crystal  case  method  remark  result
non-crystalline InGaZnO₄ formed by cooling at 270 kelvin per picosecond  Ga atom (bonded to 4 O at 1.81 to 1.90 Å), defect-free, melt-quenched sample 8  HSE06 on r2SCAN geometries  such values missed their lab check; a learned potential made the glass  ⁷¹Ga quadrupole coupling constant (C_Q) -12.6 MHz
Ga₂O₃ in the amorphous phase  Ga atom (bonded to 5 O; 2.83 Å from the defect) at interstitial H (charge -1; as H on metal; nearest metals Ga at 1.6 Å, Ga at 2.5 Å, Ga at 2.6 Å, Ga at 2.8 Å and Ga at 3.7 Å)  LAK on r2SCAN geometries  such values missed their lab check; a learned potential made the glass; usually not the lowest form at this charge; includes a lasting rearrangement of the glass; the sign means little, as η is near 1  ⁷¹Ga quadrupole coupling constant (C_Q) 19.8 MHz
amorphous mixed oxide of indium, gallium and zinc in the atomic proportions 3:2:1  Ga atom (bonded to 4 O; to 5 O without the defect; 2.14 Å from the defect) at an O vacancy holding one H (charge +1; as H on metal; the missing O was bonded to 2 In and 2 Ga; nearest metals Ga at 2.1 Å, In at 2.2 Å, In at 2.2 Å, Ga at 2.4 Å and In at 3.5 Å)  HSE06 on r2SCAN geometries  such values missed their lab check; a learned potential made the glass  ⁷¹Ga quadrupole coupling constant (C_Q) 9.8 MHz
amorphous mixed oxide of indium, gallium and zinc in the atomic proportions 1:3:2  Ga atom (neighbours O at 1.83, 1.84 and 1.84 Å; H at 1.57 Å; nearest metal Ga at 3.07 Å; 1.57 Å from the defect) at an O vacancy holding two H (charge +2; as one H on metal and a hydroxyl; the missing O was bonded to 2 Ga and 1 Zn; nearest metals Ga at 1.7 Å, Zn at 1.9 Å, Ga at 2.5 Å, Ga at 3.1 Å and In at 3.5 Å)  HSE06 on r2SCAN geometries  such values missed their lab check; a learned potential made the glass  ⁷¹Ga quadrupole coupling constant (C_Q) -12.3 MHz; asymmetry η_Q of the quadrupole coupling tensor 0.56